Computed values

Crystal  System  Functional  Remark  Result
unmodified copper (100)  ordered monolayer of the amine C4H11N (R-NH2 → RNH2*, R = butyl), areal density 5.26 nm⁻², 2-molecule supercell  r2SCAN+rVV10 on rev-vdW-DF2 geometries  not checked against measurements  energy of reaction per attached molecule starting from the unfunctionalised substrate and the gas (negative if downhill) -0.96 eV; WF of the uncoated surface 4.66 eV
bare Mo(110)  ordered monolayer of the phosphonic acid C12H27O3P (R-PO(OH)2 → RPO3* + H2, R = dodecyl), 4.09 molecules per nm², 2 per cell  r2SCAN+rVV10 on rev-vdW-DF2 geometries  not checked against measurements  energy of reaction per attached molecule starting from the unfunctionalised substrate and the gas (negative if downhill) -4.34 eV; WF of the uncoated surface 4.77 eV
unmodified tungsten (110)  ordered monolayer of the sulfonic acid C12H26O3S (R-SO3H → RSO3* + ½ H2, R = dodecyl), areal density 4.72 nm⁻², 1-molecule supercell  r2SCAN+rVV10 on rev-vdW-DF2 geometries  not checked against measurements  energy of reaction per attached molecule starting from the unfunctionalised substrate and the gas (negative if downhill) -3.69 eV; WF of the uncoated surface 5.02 eV
bare Co(0001)  ordered monolayer of the alkyne C10H18 (R-C≡CH → RCC* + ½ H2, R = octyl), 3.81 molecules per nm², 1 per cell  r2SCAN+rVV10 on rev-vdW-DF2 geometries  not checked against measurements  energy of reaction per attached molecule starting from the unfunctionalised substrate and the gas (negative if downhill) -2.58 eV; WF of the uncoated surface 5.11 eV
bare (-111)-oriented monoclinic HfO2 surface  ordered monolayer of the carboxylic acid C13H26O2 (R-COOH → RCOO* + H*, R = dodecyl, H* on a surface anion), areal density 4.58 nm⁻², 2-molecule supercell  r2SCAN+rVV10 on rev-vdW-DF2 geometries  not checked against measurements  energy of reaction per attached molecule starting from the unfunctionalised substrate and the gas (negative if downhill) -3.22 eV
unmodified silver (111)  ordered monolayer of the carboxylic acid C9H18O2 (R-COOH → RCOO* + ½ H2, R = octyl), areal density 5.56 nm⁻², 2-molecule supercell  r2SCAN+rVV10 on rev-vdW-DF2 geometries  not checked against measurements  energy of reaction per attached molecule starting from the unfunctionalised substrate and the gas (negative if downhill) -1.12 eV; WF of the uncoated surface 4.53 eV
β-Si3N4(0001) surface with 6.0 OH/nm² and 6.0 NH/nm²  ordered monolayer of the aminosilane C6H17NSi (O-H* + R-SiMe2(NMe2) → O-SiMe2R* + HNMe2, R = ethyl), areal density 2 nm⁻², 1-molecule supercell  optB88-vdW on rev-vdW-DF2 geometries  not checked against measurements  energy of reaction per attached molecule starting from the unfunctionalised substrate and the gas (negative if downhill) -1.21 eV
clean Cu2O(111) surface  ordered monolayer of the alcohol C18H38O (R-OH → RO* + H*, R = octadecyl, H* on a surface anion), areal density 3.23 nm⁻², 1-molecule supercell  r2SCAN+rVV10 on rev-vdW-DF2 geometries  not checked against measurements; a non-stoichiometric surface may be more stable; protons moved, so the layer isn't quite the equation's product; includes a rearrangement of the surface  energy of reaction per attached molecule starting from the unfunctionalised substrate and the gas (negative if downhill) -2.61 eV
Al2O3(0001) (α phase, clean surface)  ordered monolayer of the phosphonic acid C12H27O3P (R-PO(OH)2 → RPO3H* + H*, R = dodecyl, H* on a surface anion), areal density 3.41 nm⁻², 2-molecule supercell  r2SCAN+rVV10 on rev-vdW-DF2 geometries  not checked against measurements; protons moved, so the layer isn't quite the equation's product; includes a rearrangement of the surface  energy of reaction per attached molecule starting from the unfunctionalised substrate and the gas (negative if downhill) -4.72 eV
bare anatase TiO2(101)  ordered monolayer of the carboxylic acid C9H18O2 (R-COOH → RCOO* + H*, R = octyl, H* on a surface anion), 3.45 molecules per nm², 2 per cell  rev-vdW-DF2  not checked against measurements; protons moved, so the layer isn't quite the equation's product  energy of reaction per attached molecule starting from the unfunctionalised substrate and the gas (negative if downhill) -1.83 eV; SAM formation energy per area vs the unfunctionalized surface and gas-phase precursor (favorable when negative) -6.3 eV/nm²
α-cristobalite SiO2(101) with 4.9 single silanols per nm²  ordered monolayer of the silanetriol C11H26O3Si (O-H* + R-Si(OH)3 → O-Si(OH)2R* + H2O, R = undecyl), 4.9 molecules per nm², 2 per cell  BEEF-vdW on rev-vdW-DF2 geometries  not checked against measurements; the silanes aren't cross-linked  energy of reaction per attached molecule starting from the unfunctionalised substrate and the gas (negative if downhill) -1.10 eV
clean TiN(100) surface  ordered monolayer of the phosphonic acid C12H11O3P (R-PO(OH)2 → RPO3H* + ½ H2, R = biphenyl-4-yl), areal density 4.48 nm⁻², 2-molecule supercell  BEEF-vdW on rev-vdW-DF2 geometries  not checked against measurements  energy of reaction per attached molecule starting from the unfunctionalised substrate and the gas (negative if downhill) -2.77 eV; WF of the uncoated surface 3.14 eV
bare (001)-oriented monoclinic WO3 surface  ordered monolayer of the sulfonic acid C18H38O3S (R-SO3H → RSO3* + H*, R = octadecyl, H* on a surface anion), areal density 1.84 nm⁻², 1-molecule supercell  BEEF-vdW on rev-vdW-DF2 geometries  not checked against measurements; protons moved, so the layer isn't quite the equation's product  energy of reaction per attached molecule starting from the unfunctionalised substrate and the gas (negative if downhill) -1.89 eV
bare Ru(0001)  ordered monolayer of the sulfonic acid C8H18O3S (R-SO3H → RSO3* + ½ H2, R = octyl), 3.97 molecules per nm², 1 per cell  r2SCAN+rVV10 on rev-vdW-DF2 geometries  not checked against measurements  energy of reaction per attached molecule starting from the unfunctionalised substrate and the gas (negative if downhill) -2.68 eV; WF of the uncoated surface 5.17 eV
unmodified gold (111)  ordered monolayer of the alkyne C10H18 (R-C≡CH → RCC* + ½ H2, R = octyl), areal density 5.49 nm⁻², 2-molecule supercell  r2SCAN+rVV10 on rev-vdW-DF2 geometries  not checked against measurements; without the herringbone reconstruction  energy of reaction per attached molecule starting from the unfunctionalised substrate and the gas (negative if downhill) -0.49 eV; WF of the uncoated surface 5.28 eV
unmodified tantalum (110)  ordered monolayer of the phosphonic acid C12H27O3P (R-PO(OH)2 → RPO3H* + ½ H2, R = dodecyl), areal density 5.21 nm⁻², 2-molecule supercell  r2SCAN+rVV10 on rev-vdW-DF2 geometries  not checked against measurements  energy of reaction per attached molecule starting from the unfunctionalised substrate and the gas (negative if downhill) -4.10 eV; WF of the uncoated surface 5.00 eV